Calculated properties

[r2SCAN] amorphous InGaZnO4, O atom (bonded to 2 In and 1 Ga; 3.34 Å from the defect) at an O vacancy holding one H (charge -1; as H on metal; the missing O was bonded to 3 In and 1 Ga; nearest metals Ga at 2.0 Å, Ga at 2.2 Å, In at 2.3 Å, In at 2.3 Å and In at 2.9 Å) (remark: not checked against measurements; a learned potential made the glass; metals trap two of the electrons, and in HSE06 such forms are almost never as stable as charge +1; includes a lasting rearrangement of the glass; without the cell's charged background, about 0.2 eV higher per unit of positive charge; with the core hole its sign may differ): initial-state ΔBE(O 1s) vs. the O mean in the defect-free film = -0.26 eV, O 1s binding energy shift in the initial-state approximation, relative to the same atom without the defect = 0.09 eV